Simulation summary

PBEsol gives Ag substituting for Al in chalcopyrite CuAlSe2 (I-42d) (1 in 8) a substitutional energy of 2.31 eV.
PBEsol predicts that an arsenic substitutional on scandium (AsSc) in wolframite-type ScTaO4 (1 in every 4 substituted) has a substitutional energy of 7.08 eV.
PBEsol predicts that a copper substitutional on nickel (CuNi) (next to 5 Ge, 3 Ni, 1 Pd and 1 Si) in monoclinic ordered PdNiGe1.25Si0.75 (Pm) (1 in every 8 substituted) has a substitutional energy of 1.03 eV.
PET-MAD-S 1.6 (machine-learned potential) gives a zirconium substitutional on yttrium (ZrY) in tetragonal Y4ScSe4 (I4/m) (1 in every 16 substituted) a substitutional energy of 1.22 eV.